formula	system	functional	remark	onset temperature of the ALD window in a scan from 50 to 400 °C [°C]
rhodium thermal ALD on the Rh(111) surface by alternating RhF6 and CH3OH pulses	doses: 10 Pa for 2 s then 100 Pa for 10 s, with 5 s purges	a mean-field microkinetic model on optB88-vdW//rev-vdW-DF2 (worse than guessing on published processes)	this model missed its lab check; the window has gaps; near this end, the outcome rests on a by-product's vapour pressure, which is very unsure; near this end, the cycles swing, perhaps falsely, and their mean is taken	175